According to r2SCAN with spin–orbit coupling, NaLaBr₄ (P2/c, No. 13) has an energy separation of the spin-split valence bands of 0.00 meV, an α (VB spin splitting) of 0.00 eV Å, a spin splitting of the conduction band of 0.00 meV and a spin-splitting coefficient α_CB of 0.00 eV Å.

According to r2SCAN with spin–orbit coupling, SrAg₂GeS₄ (I222, No. 23) has an energy separation of the spin-split valence bands of 0.00 meV, an α (VB spin splitting) of 0.06 eV Å and a spin splitting of the conduction band of 0.00 meV.

At the r2SCAN with spin–orbit coupling level, Li₂GeTeO₆ (R3, No. 146) shows an energy separation of the spin-split valence bands of 1 meV and a spin splitting of the conduction band of 0.00 meV.

According to r2SCAN with spin–orbit coupling, C9H7CrNO3 (P-1) has an energy separation of the spin-split valence bands of 0.00 meV, an α (VB spin splitting) of 0.00 eV Å, a spin splitting of the conduction band of 0.00 meV and a spin-splitting coefficient α_CB of 0.00 eV Å.